Q: What does r²SCAN+rVV10 give for an F atom (bonded to 3 Ru of the surface) of reacted NF3 (split into FN (on Ru) and 2 × F (on Ru)) on Ru(0001), with a quarter layer of O in hcp hollows (2×2) (coverage 0.99 per nm²) (remark: other products may be lower)?
A: The shortest bond length F-Ru (to the surface) is 2.20 Å, the longest bond length F-Ru (to the surface) is 2.23 Å and the height above the adsorbate-free surface's top heavy atom is 0.5 Å.